First-principles data

Q: What does r²SCAN give for a neutral Co-on-Ti antisite (13-fold site) in Ti5Co2 (space group C2/c) (28-atom cell) (remark: doubtful: the average over energy may be far from the value at the Fermi level itself, and can even change the other way)?
A: The DOS within ~0.4 eV of EF is 0.896 states/eV per atom.

Task: estimate the MACE-MPA-0 (machine-learned potential) result for substitutional ruthenium on the iridium site (8-fold site) in intermetallic Ir2PtNiAl4 (space group P4mm) (1 out of 8).
Answer: substitution energy 0.09 eV

Q: What does r2SCAN+rVV10 give for Ti2GaN (space group P63/mmc)?
A: The DOS within ~0.4 eV of EF is 0.415 states/eV per atom.

Q: What does LDA give for a sheet of WReSe4?
A: The DOS within ~0.4 eV of EF is 0.389 states/eV per atom.

Q: What does r²SCAN give for a (010) film of Pb3Sn2Se5 (about 9 Å thick ({100} on the underlying cubic axes), with Mg for the outermost Sn)?
A: The EA is 3.76 eV.

Q: What does HISS give for a (10-10) slab of titanium nitride (Ti2N) (space group P-31m) (11.8 Å thick film)?
A: The DOS within ~0.2 eV of EF is 0.392 states/eV per atom.

Q: What does HSE06 give for substitutional iodine on the tellurium site in copper manganese telluride (Cu4MnTe4) (space group I-42m) (1 out of 16)?
A: The net magnetic moment of the simulation cell (spin only) is 14.12 μ_B and the maximum spin magnetic moment on a single atom is 4.288 μ_B.

Task: estimate the SOGGA result for the (110) surface of CoPt5 (space group P4/mmm) (7.7 Å film).
Answer: magnetization M 0.50 μB per atom

Q: What does MS1 give for intermetallic Mg4Y3Cu2 (space group C2/m)?
A: The calculated band gap is 0.00 eV.

Task: estimate the r2SCAN+D3(BJ) result for the (110) surface of ScPdIn2 (space group C2/m) (9.0 Å film) (remark: doubtful: it includes the strain energy of another functional's geometry).
Answer: E_surf 1.32 J m⁻²

Task: estimate the r2SCAN+rVV10 result for ordered AlP0.4As0.4Sb0.2 (space group R3m).
Answer: calculated largest energy gap near the Fermi level 0.563 eV and calculated gap between the highest occupied and lowest unoccupied levels 0.563 eV

Task: estimate the r2SCAN+rVV10 result for Cs2H2SSe (space group P1).
Answer: calculated largest energy gap near the Fermi level 3.331 eV and calculated gap between the highest occupied and lowest unoccupied levels 3.331 eV